Crystal  Symmetry  Case  Functional  Distance from Zn to N (the 3 nearest N) [Å]  Distance from Zn to Si (the 3 nearest Si) [Å]
beta-Si3N4  P63/m  interstitial Zn, neutral  r2SCAN  2.56  2.71